The etch step (*O)HfF3 + HCl(g) → *OH + HfClF3(g) (HCl breaking the last Hf-O back bond; once the site has reacted with 2 HF; Hf in place of the reacting Si atom; the site also has a dative bond to *OH) on α-cristobalite SiO2(101) with 4.9 single silanols per nm² (1.63 nm² cell) was studied in r2SCAN+rVV10 (remark: the reference surface relaxed to a lower form; the saddle covers only a later part of the step), where its Hf-Cl distance at the transition state (a bond that the reaction forms) equals 2.84 Å, its O-H distance at the transition state (a bond that the reaction forms) equals 1.37 Å, its Cl-H distance at the transition state (a bond that the reaction breaks) equals 1.44 Å, its Hf-O distance at the transition state (a bond that the reaction breaks, shortest of 3) equals 2.10 Å, its Hf-O distance at the transition state (a bond that the reaction breaks, longest of 3) equals 2.60 Å and its lower bound on the transition state's imaginary frequency equals 364 cm-1.
The etch step *Hf + *OH + HCl(g) → *Hf-Cl + H2O(g) (HCl turning OH into H2O; once the site has reacted with 1 HCl) on clean amorphous HfO2 surface (lateral cell area of 1.19 nm²) was studied in r2SCAN+rVV10 (remark: one patch of a glass that a learned potential made), where its Hf-Cl distance at the transition state (a bond that the reaction forms) equals 2.75 Å, its O-H distance at the transition state (a bond that the reaction forms) equals 1.27 Å, its Cl-H distance at the transition state (a bond that the reaction breaks) equals 1.49 Å, its O-Hf distance at the transition state (a bond that the reaction breaks, shorter of two) equals 2.14 Å, its O-Hf distance at the transition state (a bond that the reaction breaks, longer of two) equals 2.38 Å and its lower bound on the transition state's imaginary frequency equals 298 cm-1.